Task: estimate the ωB97M-V/SMD//B3LYP-D4 result for water-induced Si–O bond rupture in the HSQ model compound SiH₂(OH)–OSiH₃ in aqueous media (model with 3 extra explicit waters, reacting associatively in pure water) (remark: this method missed its lab check).
Answer: relative electronic energy of the pre-reactive complex (separated reactants set to zero) -29.0 kJ mol⁻¹, electronic energy of TS1 (Si–O bond formation and 2 H transfers) relative to the separated reactants 38.3 kJ mol⁻¹, electronic energy of the intermediate (IM, adduct) relative to the separated-reactant asymptote 23.3 kJ mol⁻¹, electronic energy of the second transition state (Si–O bond breaking with hydrogen transfer) with respect to the isolated reactants 24.3 kJ mol⁻¹ and electronic energy of the product complex relative to the isolated reactants -25.4 kJ mol⁻¹

Q: What does ωB97M-V/SMD//B3LYP-D4 give for aqueous-phase scission of the silicon–nitrogen bond in Si(NH₂)₃-N(CH₃)₂ (a molecular model for SiCN) by the OH⁻ ion (associative pathway, 3 additional explicit waters, etchant concentration 1 mol/L) (remark: this method missed its lab check)?
A: The relative electronic energy of the pre-reactive complex (separated reactants set to zero) is -37.6 kJ mol⁻¹, the electronic energy of TS1 (Si–O bond formation and H transfer) relative to the separated reactants is 0.2 kJ mol⁻¹, the ΔE_elec of the first intermediate (adduct) vs. separated reactants is -39.1 kJ mol⁻¹, the electronic energy of the second saddle point (H transfer) relative to the separated-reactant asymptote is -31.7 kJ mol⁻¹, the electronic energy change on forming the second intermediate (an adduct) from the isolated reactants is -63.0 kJ mol⁻¹ and the electronic energy of the silicon–nitrogen bond cleavage transition state (TS3) referenced to the infinitely separated reactants is -53.0 kJ mol⁻¹.

Q: What does ωB97M-V/SMD//B3LYP-D4 give for aqueous-phase Si–H scission by HF₂⁻ in the SiH(SiH₃)₂-H cluster model of Si (associative pathway, 2 additional explicit waters, etchant concentration 1 mol/L) (remark: this method missed its lab check)?
A: The relative electronic energy of the pre-reactive complex (separated reactants set to zero) is -16.8 kJ mol⁻¹, the electronic energy of the Si–F bond-forming first transition state with respect to the separated reactants is 20.1 kJ mol⁻¹, the electronic energy of the intermediate (IM, adduct) relative to the separated-reactant asymptote is 14.1 kJ mol⁻¹, the E_elec of the Si–H cleavage/H-transfer transition state TS2 relative to the sum of the isolated reactant energies is 30.0 kJ mol⁻¹ and the electronic energy of the product complex relative to the isolated reactants is -76.5 kJ mol⁻¹.

Task: estimate the ωB97M-V/SMD//B3LYP-D4 result for the aqueous oxidation of the Si-C bond of Si(OH)3-CH3 (a cluster model of a low-k organosilicate) by H2O2 with F⁻ (3 further explicit waters, etchant at 1 mol/L, its parts already together, multistep oxidation) (remark: this method missed its lab check).
Answer: relative electronic energy of the pre-reactive complex (separated reactants set to zero) -57.1 kJ mol⁻¹, electronic energy of TS1 (Si–O bond formation and H transfer) relative to the separated reactants 22.3 kJ mol⁻¹, electronic energy of the intermediate (IM, adduct) relative to the separated-reactant asymptote 10.2 kJ mol⁻¹ and electronic energy of the product complex relative to the isolated reactants -386.9 kJ mol⁻¹

Q: What does ωB97M-V/SMD//B3LYP-D4 give for the aqueous oxidation of the Si-Si bond of Si(SiH3)(CH3)(OH)-SiH3 (a cluster model of silicon with carbon) by HO2⁻ (3 additional explicit water molecules, 1 M etchant, stepwise oxidation) (remark: this method missed its lab check)?
A: The relative electronic energy of the pre-reactive complex (separated reactants set to zero) is -64.4 kJ mol⁻¹, the electronic energy of the Si–O bond-forming first transition state with respect to the separated reactants is -36.0 kJ mol⁻¹, the electronic energy of the intermediate (IM, adduct) relative to the separated-reactant asymptote is -51.9 kJ mol⁻¹, the electronic energy of the second transition state relative to the separated reactants (Si-O forms, Si-Si breaks, O-O breaks and H transfer) is -39.1 kJ/mol and the electronic energy of the product complex relative to the isolated reactants is -600.5 kJ mol⁻¹.

Task: estimate the ωB97M-V/SMD//B3LYP-D4 result for the aqueous cleavage of the Si-O bond of Si(OSi(OH)3)2F-OSi(OH)3 (a cluster model of SiO2) by F⁻ (3 further explicit waters, etchant at 1 mol/L, associative path) (remark: this method missed its lab check).
Answer: relative electronic energy of the pre-reactive complex (separated reactants set to zero) -99.5 kJ mol⁻¹, electronic energy of the Si–F bond-forming first transition state with respect to the separated reactants -76.4 kJ mol⁻¹, electronic energy of the intermediate (IM, adduct) relative to the separated-reactant asymptote -73.5 kJ mol⁻¹, ΔE(TS2, Si–O cleavage) relative to separated reactants -32.1 kJ mol⁻¹ and electronic energy of the product complex relative to the isolated reactants -75.4 kJ mol⁻¹

Task: estimate the ωB97M-V/SMD//B3LYP-D4 result for HCl attack on an In(OH)₂(H₂O)-AsH₂ cluster representing InAs with In–As bond rupture in aqueous medium (1 M pre-complexed etchant, +3 explicit H2O, new metal-ligand bond forms first) (remark: this method missed its lab check; includes the metal's uptake of water; the metal may hold too few waters).
Answer: relative electronic energy of the pre-reactive complex (separated reactants set to zero) -123.7 kJ mol⁻¹, electronic energy of the In–Cl bond-forming first transition state with respect to the separated reactants -113.0 kJ mol⁻¹, ΔE_el(INT1, bond intact, new non-aqua ligand on the metal) vs. separated reactants -137.3 kJ mol⁻¹, electronic energy of the second saddle point (H transfer) relative to the separated-reactant asymptote -29.3 kJ mol⁻¹, E_el(INT2) − E_el(separated reactants) with the bond intact and a new non-H2O ligand on the metal -81.3 kJ mol⁻¹ and electronic energy of the indium–arsenic bond cleavage transition state (TS3) referenced to the infinitely separated reactants -64.4 kJ mol⁻¹

Task: estimate the ωB97M-V/SMD//B3LYP-D4 result for Si–H bond cleavage in Si(OH)F₂-H by F⁻ in aqueous solution (associative pathway, 3 additional explicit waters, etchant concentration 1 mol/L) (remark: this method missed its lab check).
Answer: relative electronic energy of the pre-reactive complex (separated reactants set to zero) -49.9 kJ mol⁻¹, electronic energy of the intermediate (IM, adduct) relative to the separated-reactant asymptote -84.8 kJ mol⁻¹, electronic energy of the second transition state relative to the separated reactants (Si-O forms, Si-H breaks and 3 H transfers) 14.0 kJ/mol and electronic energy of the product complex relative to the isolated reactants -150.0 kJ mol⁻¹

Task: estimate the ωB97M-V/SMD//B3LYP-D4 result for the aqueous cleavage of the Si-Si bond of Si(SiH3)2F-SiH3 (a cluster model of silicon) by HF (3 further explicit waters, etchant at 1 mol/L, associative path) (remark: this method missed its lab check).
Answer: relative electronic energy of the pre-reactive complex (separated reactants set to zero) -28.6 kJ mol⁻¹, electronic energy of TS1 (Si–F bond formation and H transfer) relative to the separated reactants -22.3 kJ mol⁻¹, electronic energy of the intermediate (IM, adduct) relative to the separated-reactant asymptote -22.1 kJ mol⁻¹ and electronic energy of the product complex relative to the isolated reactants -120.7 kJ mol⁻¹

Q: What does ωB97M-V/SMD//B3LYP-D4 give for the aqueous cleavage of the Ge-Ge bond of GeH2(GeH3)-GeH3 (a cluster model of germanium) by HF with acetic acid (direct reaction with 1 M pre-associated etchant without forming an adduct, 3 extra explicit solvent waters) (remark: this method missed its lab check)?
A: The relative electronic energy of the pre-reactive complex (separated reactants set to zero) is -27.7 kJ mol⁻¹, the electronic energy of the transition state relative to the separated reactants (Ge-F forms, Ge-Ge breaks and 2 H transfers) is 112.4 kJ/mol and the electronic energy of the product complex relative to the isolated reactants is -17.3 kJ mol⁻¹.

Q: What does ωB97M-V/SMD//B3LYP-D4 give for the aqueous cleavage of the Si-C bond of Si(CH2SiH3)2(OH)-CH2SiH3 (a cluster model of SiC or SiCO) by F⁻ (3 further explicit waters, etchant at 1 mol/L, associative path) (remark: this method missed its lab check)?
A: The relative electronic energy of the pre-reactive complex (separated reactants set to zero) is -45.8 kJ mol⁻¹, the electronic energy of the Si–F bond-forming first transition state with respect to the separated reactants is -6.5 kJ mol⁻¹, the electronic energy of the intermediate (IM, adduct) relative to the separated-reactant asymptote is -14.1 kJ mol⁻¹, the electronic energy of the second transition state (Si–C bond breaking with hydrogen transfer) with respect to the isolated reactants is 78.3 kJ mol⁻¹ and the electronic energy of the product complex relative to the isolated reactants is -107.3 kJ mol⁻¹.

Q: What does ωB97M-V/SMD//B3LYP-D4 give for the aqueous cleavage of the Ge-O bond of GeH(GeH3)2-OH (a cluster model of germanium) by H2O2 (keeping its O-O bond) (associative pathway, 3 additional explicit waters, etchant concentration 1 mol/L) (remark: this method missed its lab check)?
A: The relative electronic energy of the pre-reactive complex (separated reactants set to zero) is -39.9 kJ mol⁻¹, the electronic energy of TS1 (Ge–O bond formation and 2 H transfers) relative to the separated reactants is 44.6 kJ mol⁻¹, the electronic energy of the intermediate (IM, adduct) relative to the separated-reactant asymptote is 40.7 kJ mol⁻¹, the E_elec of transition state TS2 (Ge–O cleavage with 2-fold H transfer) relative to the sum of the isolated reactant energies is 41.5 kJ mol⁻¹ and the electronic energy of the product complex relative to the isolated reactants is -39.4 kJ mol⁻¹.